Calculated properties

## Ge(100)-(2×1), with one SH and one H on each dimer, and every SH on the same side of the row, etch step (*Ge)2(*GeH)Ge(SH) + HF(g) → (*Ge)(*GeH)GeF(SH) + *GeH (HF breaking the Ge-Ge back bond), at a site where one Ge atom starts bonded to S at 2.26, Ge at 2.45, Ge at 2.46, Ge at 2.50 Å, 1.28 nm² cell
RPBE//r2SCAN+rVV10 results
remark: not checked against measurements
adsorption energy before reaction (negative if bound): -0.12 eV
reaction energy (from the separated reactants to the product): 0.83 eV
reaction energy (from the separated reactants to the product, at the best site found): 0.66 eV

## α-cristobalite SiO2(101) with 4.9 single silanols per nm², etch step (*O)3SiF + HF(g) → (*O)2SiF2 + *OH (HF breaking the Si-O back bond; biaxially strained by +4%), 1.76 nm² cell
r2SCAN+rVV10 results
remark: not checked against measurements
adsorption energy before reaction (negative if bound): -0.80 eV
reaction energy (from the separated reactants to the product): -0.41 eV
reaction energy (from the separated reactants to the product, at the best site found): -0.54 eV

## (2×1)-reconstructed Si(100) surface with each dimer atom capped by a single F, etch step (*O)(*Si)(*SiF)SiF + HF(g) → (*O)(*Si)SiF2 + *SiHF (HF breaking the Si-Si dimer bond; O inserted in one of its back bonds), 1.18 nm² surface cell
rev-vdW-DF2//r2SCAN+rVV10 results
remark: not checked against measurements
adsorption energy before reaction (negative if bound): -0.39 eV

## bare monoclinic ZrO2(001), etch step CCl4(g) → CCl3 (near the surface, with no covalent bond to it) + Cl (on 2 Zr), where the CCl3 is held as a cation (CCl4 breaking its C-Cl bond), 1.07 nm² cell
rev-vdW-DF2//r2SCAN+rVV10 results
remark: not checked against measurements; the surface is metastable, as it has a lower form
adsorption energy before reaction (negative if bound): -0.48 eV
reaction energy (from the separated reactants to the product): 0.06 eV

## otherwise clean GaAs(001) c(4×4)α, reaction AsH2C(CH3)3(g) + Cl* → AsHC(CH3)3* + HCl(g) (exchange with a surface group; the molecule's H atom bonds to the surface group's Cl atom, and the rest of the molecule stays on the surface) at a surface Ga atom, H on a neighbouring As, middle dimer of its block, 1.28 nm² cell
RPBE//r2SCAN+rVV10 results
remark: not checked against measurements
adsorption energy before reaction (negative if bound): -0.11 eV
reaction energy (from the separated reactants to the separated products): 0.67 eV

## β-Si3N4(0001) with 6.0 F and 6.0 NH per nm², ligand transfer F* + AlCl2(CH3) → Cl* + AlFCl(CH3), which hands Cl to a top Si atom (originally bonded to 3 N and 1 F), 1.50 nm² cell
RPBE//r2SCAN+rVV10 results
remark: not checked against measurements
adsorption energy before reaction (negative if bound): 0.01 eV
reaction energy (from the separated reactants to the separated products): 0.47 eV
reaction energy (from the separated reactants to the adsorbed products, before desorption): 0.45 eV
desorption energy of the gaseous product: 0.02 eV

## amorphous Al2O3 with 7.2 × 10¹⁴ F atoms/cm², etch step *AlF2 + HF(g) → *AlF2-F + H (on 1 O) (HF splitting its H-F bond), starting site geometry: one Al bound to F (1.65 Å), F (1.72 Å), O (1.79 Å) and O (1.82 Å), cell area: 1.11 nm²
r2SCAN+rVV10 results
remark: not checked against measurements; one patch of a glass that a learned potential made; one site of one small amorphous model; the surface is metastable, as it has a lower form
adsorption energy before reaction (negative if bound): -1.01 eV
reaction energy (from the separated reactants to the product): -1.10 eV

## clean AlN(000-1) 2x2, Al adatom model, reaction N2H4(g) → NH2* + NH2* (dissociative adsorption; NH2 goes to the Al adatom and NH2 to the N rest atom) at an adatom and the nearest rest atom (bare Al and bare N), 1.00 nm² surface cell
RPBE//r2SCAN+rVV10 results
remark: not checked against measurements
adsorption energy before reaction (negative if bound): -1.54 eV
reaction energy (from the separated reactants to the product): -2.51 eV